Simulation summary

[DFT-r2SCAN] orthorhombic IrCo₂W (space group Cmcm): highest magnetic moment on any atom = 1.27 μB, volume magnetization μ0M = 0.00 T, unsigned degree of spin polarisation at EF = 0.00 %, E(lowest non-FM order) − E(FM) = -12 meV per magnetic atom
[DFT-r2SCAN] triclinic RuAl₇MgAg₇F₃₂ (space group P1) (remark: the magnetic order is undecided): highest magnetic moment on any atom = 2.81 μB, volume magnetization μ0M = 0.08 T, E(lowest non-FM order) − E(FM) = 0.0 meV per magnetic atom
[r²SCAN+rVV10] trigonal Ru₂BiO₆ (space group P3̄1m): highest magnetic moment on any atom = 1.28 μB, volume magnetization μ0M = 0.00 T, E(lowest non-FM order) − E(FM) = -40 meV per magnetic atom
[DFT-r2SCAN] orthorhombic HfGdKO₄ (space group Pbcm) (remark: the magnetic order is undecided): highest magnetic moment on any atom = 6.82 μB, volume magnetization μ0M = 0.00 T, E(lowest non-FM order) − E(FM) = -2 meV per magnetic atom